Simulation summary

cubic Fe2Ni (Fm-3m, no. 225); PBE; lowest optical phonon at the zone centre (negative if imaginary): 191.7 cm⁻¹
MoHfS4, two-dimensional structure; PBEsol; density of states within about 0.2 eV of the Fermi level: 0.602 states/eV per atom
orthorhombic aluminum antimonide (Pmmn, no. 59); PBEsol; density of states within about 0.4 eV of the Fermi level: 0.478 states/eV per atom
HfZrSe2Te2 (Pm), -2.4% uniaxial strain along [001]; PBE+D3(BJ); longest distance from Hf to its first shell of neighbours: 2.887 Å; mean transverse strain: 0.443 %
tetragonal GeSi5N8 (I-4, no. 82), (110)-plane biaxial strain: -2%; GFN1-xTB (tight binding); energy relative to the unstrained cell: 10.68 meV/atom; mean in-plane stress, positive in tension: -8.194 GPa
Si3C2Ge (P3m1), at 20 GPa; PBEsol; volume: 11.6 Å³/atom
monoclinic PbGe2SiTe5 (Cm, no. 8); PBE; volume: 33.0 Å³/atom
YScAlN3 (P3m1); PBE (remark: doubtful: it includes the strain energy of another functional's geometry); energy of formation: -1.47 eV/atom